{"compound": "Cl1 Ge1 Lu1 O3", "space_group": "#12", "method": "r2SCAN meta-GGA", "me* at 9° from a [mₑ]": 0.43, "electron mass parallel to the b-axis [mₑ]": 0.47, "electron effective mass at 9° from the normal to the ab plane [mₑ]": 0.70}
{"compound": "Br6 Cs2 Np1 Rb1", "space_group": "#14", "method": "r²SCAN+U", "saturation magnetization [T]": 0.11}
{"compound": "Al1 Ni1 V2", "space_group": "#123", "method": "r2SCAN meta-GGA", "free-carrier plasma frequency [eV]": 3.98, "Fermi velocity vF (rms) [×10⁵ m/s]": 2.78, "electrical resistivity times electron MFP [×10⁻¹⁶ Ω m²]": 9.68, "lowest plasma frequency ωp [eV]": 3.82, "largest intraband plasma frequency [eV]": 4.06, "product of resistivity and electron mean free path along the most favourable axis [×10⁻¹⁶ Ω m²]": 8.67}
{"compound": "Cs1 Ho1 Se3 Zn1", "space_group": "#63", "method": "HSE06 hybrid DFT", "remark": "4f levels left out", "computed minimum direct band gap [eV]": 3.11}
{"compound": "ordered AgI₀.₅Cl₀.₅", "space_group": "#122", "method": "r²SCAN+rVV10", "average partial charge on silver by Bader partitioning [e]": 0.46, "average partial charge on iodine by Bader partitioning [e]": -0.33, "average partial charge on chlorine by Bader partitioning [e]": -0.59}
{"compound": "C₅H₆S₄", "space_group": "#15", "method": "r²SCAN+rVV10", "electron effective mass m* [mₑ]": 8.40}
{"compound": "C₈H₉NO₂", "space_group": "#14", "method": "HSE06 hybrid DFT", "computed minimum direct band gap [eV]": 3.89, "computed Eg (with SOC) [eV]": 3.83}
{"compound": "RbPu4O12", "space_group": "P-1", "method": "r²SCAN+U", "V/N [Å³ per atom]": 17.9}
{"compound": "N8 Na4 U3 Zr1", "space_group": "#166", "method": "r2SCAN meta-GGA", "electron effective mass m* [mₑ]": 18.00}
{"compound": "In2 Mg2 Pd1", "space_group": "#141", "method": "r2SCAN meta-GGA", "V/N [Å³ per atom]": 21.7}
{"compound": "Mg5 Ni2 Sc4", "space_group": "#10", "method": "r2SCAN meta-GGA", "spectral extent of optical hyperbolicity [eV]": 0.00, "interband ε2 averaged over 800–2500 nm": 45}
{"compound": "As3 Ba3 Nb1 O1", "space_group": "#62", "method": "r²SCAN+rVV10", "hole effective mass along [001] [mₑ]": 0.54, "hole eff. mass (a direction) [mₑ]": 0.88, "hole effective mass along b [mₑ]": 3.1}